Computed values

an isolated pair of neutral B and Bi atoms, lowest electronic state found, spin-unrestricted; scalar-relativistic r²SCAN; expectation value of the total spin-squared operator S² at r = 1.8 Å: 2.01; expectation value of the total spin-squared operator S² at r = 2 Å: 2.02
gas-phase dissociative electron attachment e⁻ + GeH(OMe)3 → Ge(OMe)3 + H⁻; B2GP-PLYP-D3(BJ)//ωB97X-D3(BJ) (remark: not checked against measurements); 0 K thermochemical limit for the reaction: 2.92 eV
V (Im-3m), coherent twin boundary on (112), after sliding sideways from the ideal structure, under 3% tensile strain along the plane's normal, counting the work against that constant stress; DFT (r2SCAN) (remark: not checked against measurements; a lower, probably false magnetic state was set aside); fault energy per unit area: 216 mJ/m²
ferroelectric orthorhombic HfO2, point defect Vac_Hf, total magnetization (μB): 0 for q = -2, 1 for q = -3, metastable minimum for q = -3; HISS (remark: one charge is never the lowest (negative U)); mass-weighted displacement ΔQ between charge states -2 and -3: 5.71 amu^½ Å; largest atomic displacement between the -2 and -3 charge states: 1.05 Å
α-quartz SiO2 (P3221, #154), point defect P_O, total spin moment of 0 μB in the +5 charge state and 1 μB in the +4 charge state; HISS (remark: it has rearranged away from the named sites; an unsure charge correction; this method missed its lab check); transition level ε(5+/4+) measured from the VBM: 1.92 eV; transition level ε(5+/4+) measured down from the CBM: 7.05 eV
a-InZnO (In:Zn = 1:3), O atom (neighbours Zn at 1.93 Å (which has 4 O), Zn at 2.02 Å (4 O), Zn at 2.04 Å (4 O), Zn at 2.20 Å (4 O); H at 2.30 Å; 2.3 Å from the defect) with the most spin in its sphere at an O vacancy holding two H (charge +1; as two H on metals; the missing O was bonded to 4 Zn; nearest metals Zn at 1.7 Å, Zn at 2.0 Å, Zn at 2.5 Å, Zn at 3.2 Å and Zn at 3.5 Å); LAK on r²SCAN geometries (remark: a learned potential made the glass; the structure isn't a minimum in HSE06; this form is never the stable one in HSE06); A_iso(¹⁷O): -43.0 MHz; smallest-magnitude principal value of the ¹⁷O hyperfine tensor: -10.0 MHz; principal ¹⁷O HFCC (middle in magnitude): -11.0 MHz; largest-magnitude principal value of the ¹⁷O hyperfine tensor: -109 MHz
CF4 on the (111) surface of rhodium; rev-vdW-DF2 (remark: this method missed its lab check on binding energies); adsorption free energy in the harmonic approximation at 200 °C and 10 Pa: 0.89 eV; adsorption free energy in the harmonic approximation at 300 °C and 10 Pa: 1.09 eV; adsorption free energy in the harmonic approximation at 400 °C and 10 Pa: 1.29 eV
rs-GaN with 4.17 cation% Yb, no applied stress, one SQS realization with cell contents Ga46Yb2N48; DFT (LDA) (remark: not checked against measurements); lattice constant a: 4.212 Å
the gas-phase reaction Al(hfac)Cl2 → Al(CF3)Cl2 + CF3C(O)CHCO, hfac: hexafluoroacetylacetonate; ωB97M(2)//PBE0-D3(BJ) (remark: not checked against measurements); molar enthalpy of reaction at 298 K: 349.7 kJ/mol
hydroxylated α-Al2O3(0001), with 15.3 bridging OH per nm², O atom (in CH4AlO; bonded to H and Al; accepting an H bond from O) of the adsorbed product of the step O-AlMe2* + H2O → O-AlMe(OH)* + CH4 (earlier: AlMe3 monomer binds at O-H and loses Me as CH4), coverage 0.73 per nm²; r²SCAN on r²SCAN+rVV10 geometries (remark: the product may have lower forms); net Bader charge of the oxygen atom in the ground state: -1.47 e; Q_Bader of O (final state, incl. core-hole charge): -0.85 e; increase in the adsorbate's Bader electron population with the core hole (an overestimate of the charge transfer): 0.12
regular Zn-O bond near the a-Al2O3/a-InGaZn4O7 interface, 0.2 Å into the amorphous Al2O3 from interface 1, total charge 0, reaction: among the atoms of Zn-O + HF, a step that breaks Zn-O, O-H, O-Al, Al-O, Al-O, Al-O, Al-O and F-H and forms Ga-O, O-Al, O-Al, O-Al, Al-O, Al-F, Al-O, Al-O, Al-O, Al-F, Al-O and O-H; RPBE + transition-state theory with a kT/h prefactor (remark: one path at one site in one model; a more direct path may be much lower; an end point may not be fully relaxed; more than one step, with one saddle converged; the products have a lower arrangement; not checked against measurements); log10(k_rev/s⁻¹) with zero-point energy correction at 125 °C: 4.3; log10(k_rev/s⁻¹) with zero-point energy correction at 400 °C: 8.1
Mg + Ca system (two neutral atoms in free space), collision: head-on, energy: CM frame, electronic state: lowest found; scalar-relativistic ωB97M-V (remark: not checked against measurements); internuclear separation at closest approach for E = 1 eV: 2.725 Å; internuclear separation at closest approach for E = 3 eV: 2.258 Å; internuclear separation at closest approach for E = 10 eV: 1.625 Å; internuclear separation at closest approach for E = 30 eV: 1.258 Å; internuclear separation at closest approach for E = 100 eV: 0.913 Å; internuclear separation at closest approach for E = 300 eV: 0.629 Å